First-principles data

LC-ωPBE-D3(BJ)/SMD//B3LYP-D4 predicts that silicon–hydrogen bond hydrolysis by liquid water for silicon modeled as a Si(SiH3)2(OH)-H cluster (associative route in pure H₂O, 3 explicit waters in addition to the reactants) (remark: this method missed its lab check) has a Gibbs energy barrier at 25 °C (largest rise from the reactants or any minimum reached first) of 100.5 kJ/mol and a log10 of the Eyring rate per bond in s⁻¹ (25 °C, in pure water) of -4.8.

LC-ωPBE-D3(BJ)/SMD//B3LYP-D4 predicts that the aqueous cleavage of the Si-O bond of Si(OSi(OH)3)F2-OSi(OH)3 (a cluster model of SiO2) by HF with H3O⁺ (3 extra explicit H2O, [preassociated etchant] = 1 M, associative mechanism) (remark: this method missed its lab check) has a Gibbs energy barrier at 25 °C (largest rise from the reactants or any minimum reached first) of 52.1 kJ/mol and a log10 of the Eyring rate per bond in s⁻¹ (25 °C, 1 mol/L of preassociated etchant) of 3.7.

LC-ωPBE-D3(BJ)/SMD//B3LYP-D4 gives the aqueous cleavage of the Si-N bond of Si(OH)3-NHSi(CH3)3 (a cluster model of SiCN) by HF (3 further explicit waters, etchant at 1 mol/L, associative path) (remark: this method missed its lab check; ωB97M-V's Si-N barriers are far below those from measured etch rates) a Gibbs energy barrier at 25 °C (largest rise from the reactants or any minimum reached first) of 26.7 kJ/mol and a log10 of the Eyring rate per bond in s⁻¹ (25 °C, 1 mol/L of etchant) of 8.1.

LC-ωPBE-D3(BJ)/SMD//B3LYP-D4 predicts that the aqueous cleavage of the Si-Si bond of Si(OSiH3)(SiH3)2-SiH3 (a cluster model of silicon under its native oxide) by water (in pure water, 3 extra waters treated explicitly, associative pathway other than the most favorable one found) (remark: this method missed its lab check) has a Gibbs energy barrier at 25 °C (largest rise from the reactants or any minimum reached first) of 130.7 kJ/mol.

ωB97M-V/SMD//B3LYP-D4 predicts that the reaction of H3O⁺(aq) with the HfO2 model cluster Hf(OH)3-OHf(OH)3 that hydrolyzes the Hf–O bond (1 further explicit water, etchant at 1 mol/L, hydrolysis) (remark: this method missed its lab check; the metal has fewer neighbors than in many solids, so may react far more easily than its film; the metal may hold too few waters; with so few waters the separated reactants lie too high, so the etchant seems too reactive; ωB97M-V's barriers on metals are below measured ones; forms with a further bridge, which can be much lower, were left out) has a Gibbs energy barrier at 25 °C (largest rise from the reactants or any minimum reached first) of 60.8 kJ/mol and a log10 of the Eyring rate per bond in s⁻¹ (25 °C, 1 mol/L of etchant) of 2.1.

PBE0-D3(BJ)/SMD//B3LYP-D4 gives the aqueous cleavage of the Si-Si bond of Si(OH)3-SiH3 (a cluster model of silicon) by HF with acetic acid (3 further explicit waters, etchant at 1 mol/L, its parts already together, associative path) (remark: this method missed its lab check) a Gibbs energy barrier at 25 °C (largest rise from the reactants or any minimum reached first) of 70.1 kJ/mol and a log10 of the Eyring rate per bond in s⁻¹ (25 °C, 1 mol/L of preassociated etchant) of 0.5.

PBE0-D3(BJ)/SMD//B3LYP-D4 gives aqueous-phase Ga–N bond scission in the GaN cluster model Ga(OH)2(H2O)-NHGa(OH)2(H2O) by HO2⁻ without O–O cleavage in the anion (3 extra explicit H2O, [etchant] = 1 M, incoming ligand coordinates to the metal first) (remark: this method missed its lab check; the metal has fewer neighbors than in many solids, so may react far more easily than its film; the metal may hold too few waters; ωB97M-V's barriers on metals are below measured ones; forms with a further bridge, which can be much lower, were left out) a Gibbs energy barrier at 25 °C (largest rise from the reactants or any minimum reached first) of 77.5 kJ/mol and a log10 of the Eyring rate per bond in s⁻¹ (25 °C, 1 mol/L of etchant) of -0.8.

ωB97M-V/C-PCM//B3LYP-D4 gives the aqueous reaction in which water, with the help of ethane-1,2-diamine, splits the Si–O bond of Si(CH3)3–OSiH3 (a cluster model of a low-dielectric-constant organosilicate) (plus 3 explicit H2O, etchant conc. 1 M, proceeding associatively) (remark: this method missed its lab check) a Gibbs energy barrier at 25 °C (largest rise from the reactants or any minimum reached first) of 91.8 kJ/mol and a log10 of the Eyring rate per bond in s⁻¹ (25 °C, 1 mol/L of etchant) of -3.3.

PBE0-D3(BJ)/SMD//B3LYP-D4 predicts that Si-N bond scission by aqueous HF in SiH(OH)2-NHSiH3 (a model cluster for Si3N4) (3 added explicit waters, c(etchant) = 1 mol/L, associative path instead of the lowest path located) (remark: this method missed its lab check; ωB97M-V's Si-N barriers are far below those from measured etch rates) has a Gibbs energy barrier at 25 °C (largest rise from the reactants or any minimum reached first) of 60.1 kJ/mol.

ωB97M-V/C-PCM//B3LYP-D4 predicts that breaking of the Si–O bond in the SiO2 model compound Si(OSiH3)2F-OSiH3 by HF combined with H3PO4 under aqueous conditions (3 extra explicit H2O, [preassociated etchant] = 1 M, associative mechanism) (remark: this method missed its lab check) has a Gibbs energy barrier at 25 °C (largest rise from the reactants or any minimum reached first) of 71.3 kJ/mol and a log10 of the Eyring rate per bond in s⁻¹ (25 °C, 1 mol/L of preassociated etchant) of 0.3.

DLPNO-CCSD(T)/CBS//B3LYP-D4 plus ωB97M-V/SMD solvation gives aqueous-phase OH⁻ attack cleaving the B–O linkage of a B(OH)2-OSi(OH)3 cluster representing borosilicate glass (plus 3 explicit H2O, etchant conc. 1 M, proceeding associatively) (remark: this method missed its lab check) a Gibbs energy barrier at 25 °C (largest rise from the reactants or any minimum reached first) of 49.2 kJ/mol and a log10 of the Eyring rate per bond in s⁻¹ (25 °C, 1 mol/L of etchant) of 4.2.

LC-ωPBE-D3(BJ)/SMD//B3LYP-D4 predicts that the aqueous cleavage of the Si-Si bond of Si(OH)3-SiH2CH3 (a cluster model of carbon-doped silicon) by OH⁻ (3 added explicit waters, c(etchant) = 1 mol/L, associative path instead of the lowest path located) (remark: this method missed its lab check) has a Gibbs energy barrier at 25 °C (largest rise from the reactants or any minimum reached first) of 63.2 kJ/mol.